compound, case, theory, remark, ¹⁷O quadrupole coupling C_Q (eQV_zz/h) [MHz], asymmetry ηQ of the quadrupole coupling tensor
a-InGaZnO4, "O atom (neighbours Ga at 1.84 Å (which has 4 O), Ga at 1.88 Å (4 O), In at 2.29 Å (6 O), Zn at 2.39 Å (5 O); 3.27 Å from the defect) at interstitial H (charge -1; as H on metal; nearest metals Ga at 1.5 Å, Zn at 2.3 Å, Ga at 2.5 Å, Ga at 2.9 Å and Zn at 3.0 Å)", HSE06 on r2SCAN geometries, "such values missed their lab check; a learned potential made the glass; the structure isn't a minimum in HSE06; usually not the lowest form at this charge; the sign means little, as η is near 1", -3.72, 0.91